Calculations on a (010) slab of Ca$_{2}$SnS$_{4}$ in Pnma, no. 62 (top layer a half-occupied layer of Ca, then S, from the bulk band edges) with HSE06 hybrid DFT yield an electron affinity of 2.88 eV.